DFT results

Q: What does DFT (PBEsol) give for HfC (space group P63mc)?
A: The me* is 0.41 m_e.

Task: estimate the DFT (PBEsol) result for KScZr2O6 (space group Amm2).
Answer: me* 1.47 m_e

Q: What does r2SCAN meta-GGA give for Sr2HfSnO6 (space group I4/m) (at 6 GPa)?
A: The me* is 0.40 m_e.

Task: estimate the LDA (VWN) result for WMoS2Se2 (space group P-6m2).
Answer: me* 0.62 m_e

Q: What does DFT (PBEsol) give for Sc2AlN3 (space group P-3m1) (remark: doubtful: the gap is so narrow that the bands may be inverted)?
A: The me* is 0.29 m_e.

Q: What does DFT (PBEsol) give for Zr4S7Se (space group R3m) (remark: doubtful: the gap is so narrow that the bands may be inverted)?
A: The me* is 0.25 m_e.

Task: estimate the DFT (PBE) result for Cs3Bi7Se12 (space group Cm) (-1% uniaxial strain along [100]).
Answer: me* 0.21 m_e

Task: estimate the DFT (PBEsol) result for YAlO3 (space group Imma).
Answer: me* 0.78 m_e